Simulation summary

Within AM05, ordered Ta₀.₂Nb₀.₈N in Amm2 is found to have an average volume per atom of 10.8 A^3/atom. Ni₅V in P-62m was studied in BEEF-vdW, where its average volume per atom equals 11.2 A^3/atom. Within PBE0, CrYF₆ in R-3 ((0001) biaxial strain, ε = -1.5%) is found to have an average volume per atom of 16.5 A^3/atom. Within PBEsol, cesium hydrogen sulfide (CsHS) in P2₁/m is found to have an average volume per atom of 29.5 A^3/atom. Sc2HfIn3 in P4/mmm was studied in PET-OMAD-S (machine-learned potential), where its average volume per atom equals 21.3 A^3/atom. Within PBEsol, ZnAsSe in P-3m1 is found to have an average volume per atom of 25.1 A^3/atom. MgGa2SiN4 in I-42m was studied in r2SCAN, where its average volume per atom equals 10.9 A^3/atom. Tl₂CuAgSe₄ in I-42m was studied in r2SCAN, where its average volume per atom equals 27.4 A^3/atom. HfTeH₂ in R3m was studied in r2SCAN, where its average volume per atom equals 13.8 A^3/atom. Within MACE-MPA-0 (machine-learned potential), Ta₃N₂ in R-3c is found to have an average volume per atom of 12.2 A^3/atom. ordered Sn₀.₂₅Ge₀.₆₂₅Si₀.₁₂₅ in P3m1 (under uniaxial strain of +3% in the [0001] direction) was studied in optPBE-vdW, where its average volume per atom equals 27.3 A^3/atom. Cs3BS2O in Pm was studied in r2SCAN, where its average volume per atom equals 46.9 A^3/atom.